Calculated properties

We ran r²SCAN on Sn_Zn at an (a+c)-type threading mixed dislocation in zinc oxide ZnO (#186) (1/3⟨11-23⟩(11̄00) slip system, dislocation line along [0001], lowest-energy core configuration found, 1 defect per 10.4 Å of dislocation length) and found that its distance from Sn to its nearest atom (in the bulk, charge +2) is 1.97 Å and its Löwdin charge of Sn (in the bulk, charge +2) is 1.56 e.
We ran GGA-PBEsol on Sn substituting for W at a ⟨100⟩ edge dislocation in W (#229) (Burgers vector b = ⟨100⟩, ξ = ⟨011⟩, glide on (011), linear defect density of 1 per 8.9 Å) and found that its distance from Sn to its nearest atom (at the core) is 2.65 Å, its Löwdin charge of Sn (at the core) is -0.35 e, its distance of its best site from the core's centre is 1.5 Å and its excess Voronoi volume of its best site in the clean core is 24.5 %.